| crystal | symmetry | theory | theoretical energy gap [eV] |
|---|---|---|---|
| Cu2HfSe3 | P21/m | PBE0 | 1.8 |